## wurtzite-derived Zn₃MoN₄
HSE06 with spin-orbit coupling where it matters, at 300 K results
hole density-of-states effective mass (HSE06): 1.35 m_0

## β-lithium metatitanate in C2/c, monoclinic
HSE06 with spin-orbit coupling where it matters, at 300 K results
hole density-of-states effective mass (HSE06): 5.83 m_0

## Sr₃CdO₄ in Pm3̄m, cubic
HSE06 with spin-orbit coupling where it matters, at 300 K results
hole density-of-states effective mass (HSE06): 2.95 m_0

## Ga₂Se₅ in C2/m, monoclinic
HSE06 with spin-orbit coupling where it matters, at 300 K results
hole density-of-states effective mass (HSE06): 1.51 m_0